ordered Ge1.5Sn1.5N4 (space group Pm, no. 6) (uniaxial ε_[001] = +2%, ε_⊥ = 0) was studied in DFT (PBE), where its energy relative to the unstrained cell equals 2.768 meV/atom and its uniaxial stress, positive in tension equals 3.644 GPa.

Fe7MnB4 (space group Cmm2, no. 35) ((001) plane strained biaxially by +1.2%) was studied in MACE-MPA-0 (machine-learned potential), where its energy relative to the unstrained cell equals 3.680 meV/atom and its mean in-plane stress, positive in tension equals 5.371 GPa.

AuIn3 (space group C2/m) (-2.25% biaxial strain in the (001) plane) was studied in PET-MAD-S 1.6 (machine-learned potential) (remark: doubtful: it relaxed to a cell whose proportions differ from the given one's by over 8%), where its energy relative to the unstrained cell equals 2.066 meV/atom and its mean in-plane stress, positive in tension equals -0.626 GPa.

Within PET-OMat-S+D3(BJ) (machine-learned potential), zinc-blende InAs (space group F-43m) (+1.5% uniaxial strain along [111], other dimensions held) is found to have an energy relative to the unstrained cell of 1.958 meV/atom and a uniaxial stress, positive in tension of 1.455 GPa.

Within DFT (PBE), WZnO4 (space group P2/c, no. 13) (shear strain of +4.5% between the [100] and [010] directions) is found to have an energy relative to the unstrained cell of 1.283 meV/atom and a shear stress of 0.826 GPa.

Within GFN1-xTB (tight binding), Ti4C3N (space group Pm-3m) (+1.6% biaxial strain in the (001) plane) is found to have an energy relative to the unstrained cell of 7.575 meV/atom and a mean in-plane stress, positive in tension of 7.131 GPa.

In3Se2S (space group Cm, no. 8) (+2% biaxial strain in (100), no Poisson relaxation) was studied in DFT-LDA, where its energy relative to the unstrained cell equals 4.789 meV/atom and its mean in-plane stress, positive in tension equals 1.318 GPa.

Within MACE-MPA-0 (machine-learned potential), Sc2Ge2O7 (space group Fd-3m, no. 227) ((111) plane strained biaxially by +1.6%) is found to have an energy relative to the unstrained cell of 5.358 meV/atom and a mean in-plane stress, positive in tension of 5.054 GPa.

Within PET-OMat-S (machine-learned potential), Ta2O5 (space group Cmmm, no. 65) (-3% uniaxial strain parallel to [100]) is found to have an energy relative to the unstrained cell of 9.816 meV/atom and a uniaxial stress, positive in tension of -7.284 GPa.

Within GFN1-xTB (tight binding), GeSi11 (space group Cm, no. 8) ((001) plane strained biaxially by -1.6%) is found to have an energy relative to the unstrained cell of 5.230 meV/atom and a mean in-plane stress, positive in tension of -2.423 GPa.

ordered Sn0.5Si0.5O2 (space group Cmmm, no. 65) (-1.5% biaxial strain in (001), no Poisson relaxation) was studied in DFT (PBEsol), where its energy relative to the unstrained cell equals 8.155 meV/atom and its mean in-plane stress, positive in tension equals -8.681 GPa.

SnMgAs2 (space group R3m, no. 160) (-1.5% uniaxial strain parallel to [0001]) was studied in MACE-MPA-0 (machine-learned potential), where its energy relative to the unstrained cell equals 0.930 meV/atom and its uniaxial stress, positive in tension equals -0.683 GPa.